Q: What does r2SCAN give for an O-vacancy defect with NH added, near the a-HfO2/a-In2O3 heterointerface (0.0 Å into the a-HfO2 from interface 1) (remark: one site in one model; one charge is only metastable; the glass itself may hold the carrier; the passivant doesn't stay bonded at the defect; includes a wider rearrangement of the stack; its depth differs with its charge; the same calculation in HSE06 missed its lab check)?
A: The thermodynamic transition level ε(+3/+2) relative to the valence band maximum of amorphous In2O3 is 1.38 eV.